Computed values

Calculations on the etch step (*O)3SiH + HF(g) → (*O)3SiF + H2(g) (HF replacing H) on α-cristobalite SiO2(101) surface with 4.9 single silanols/nm² (cell area 1.63 nm²) with r2SCAN+rVV10 yield an E_HOMO of the reacted slab (E_vac = 0, any gas product removed) of -8.11 eV, a lowest unoccupied energy level of the slab relative to vacuum after the reaction step and removal of any gaseous product of -1.55 eV and a change in supercell dipole along the outward surface normal, from the pre-reaction surface to the post-reaction surface free of gaseous products of -0.13 e Å.

With r2SCAN+rVV10, we obtain for Si(111), each top Si atom capped by one H, after adsorption of 1.7 H nm⁻² (1.15 nm² supercell) (remark: a rebuilt layer, which a real surface needn't reach; this method missed its lab check on level shifts) an E_VBM − E_vac of the slab of -5.08 eV and a lowest empty electronic level of the slab, measured from vacuum of -3.72 eV.

With r2SCAN+rVV10, we obtain for a full inhibitor layer of HCOOH (bound by HCOOH + NH2* → CHO2* + NH3) on a-Si3N4 with 4.3 NH2/nm² and 4.3 NH/nm² (4.3 molecules per nm² in a 1.16 nm² surface cell) (remark: one patch of a glass that a learned potential made; the slab has a lower form) a highest occupied state of the slab referenced to the vacuum level of -6.11 eV and an energy of the slab's lowest empty electronic level with the vacuum level at zero of -2.12 eV.